Compound; Symmetry; System; Functional; Remark; Result
amorphous Al2SiO5; -; reaction Al-O + HBr → Al-Br + H-O of one molecule with one Al-O bond, lowest found in a search over such bonds; r2SCAN+rVV10; "this method missed its lab check on reaction energies; a learned potential made the glass; the search is unsure in glasses with a metal"; reaction energy (from the free gas and the empty glass, negative if favourable) -0.88 eV
H₃PO₄-assisted attack of water on SiF₃-OZr(OH)₃ (a cluster representing zirconium silicate) that breaks the Si–O bond in aqueous solution; -; 1 M etchant, 3 more waters treated explicitly, associative channel; ωB97M-V/SMD//B3LYP-D4; "this method missed its lab check; includes the metal's uptake of water; the metal may hold too few waters; forms with a further bridge, which can be much lower, were left out"; electronic energy of the product complex relative to the separated reactants -128.6 kJ/mol
clean (001) facet of m-HfO₂; -; etch step CF3I(g) → CF3 (on 1 O) + I (on 2 Hf), with the surface's O-Hf and Hf-O formed, and O-Hf and Hf-O parted (CF3I breaking its C-I bond), A = 1.06 nm² per surface cell; ωB97M-V//r2SCAN+rVV10; "not checked against measurements; the surface is metastable, as it has a lower form"; "activation barrier (from the adsorbed state) 2.02 eV; transition-state energy (relative to the separated reactants) 1.27 eV; reverse barrier 4.58 eV; overall barrier (largest rise from any state to a later one) 2.02 eV"
(111)A-oriented GaAs with a clean 2×2 surface; -; "reaction PH2C(CH3)3(g) → PHC(CH3)3* + H* (dissociative adsorption; PHC(CH3)3 goes to the Ga atom and H to the As atom) at two bonded surface atoms (bare Ga and bare As), lateral cell area of 1.66 nm²"; r2SCAN+rVV10; -; "Bader charge of the reacting Ga atom at the transition state 0.71 e; Bader charge of the reacting As atom at the transition state -0.55 e; Bader charge of the reacting P atom at the transition state 0.71 e; Bader charge of the reacting H atom at the transition state 0.02 e"
zinc-blende AlAs; No. 216; Al_As defect, net magnetization 2 μB (q = 0), 1 μB (q = -1); r2SCAN; such energies were too low in their lab check; "vertical emission energy if radiative (electron capture at charge 0) 0.59 eV; vertical photoionization energy (electron release from charge -1) 1.10 eV; vertical emission energy if radiative (hole capture at charge -1) 0.71 eV; vertical photoionization energy (hole release from charge 0) 1.22 eV"
Ta_Al at the Σ3 (111)[11̄0] STGB in CsCl-type RuAl; -; replacing the most tightly squeezed aluminum atom, one solute atom for every 0.62 nm²; r2SCAN; not checked against measurements; segregation energy from a substitutional site in bulk RuAl (negative if bound) 0.62 eV
AlMo₃; No. 223; Cr_Al defect; optB86b-vdW on r2SCAN geometries; not checked against measurements; solution energy (against bulk Cr and bulk Al) 1.75 eV
O₂* → 2 O* over MeCp-covered Ir(211) at a MeCp density of 1.6 nm⁻²; -; lateral cell area: 1.82 nm²; harmonic transition-state theory on RPBE//rev-vdW-DF2; no saddle was found on the path; log10 of the backward rate constant in s⁻¹ (300 °C, per site at unit coverages) -8.8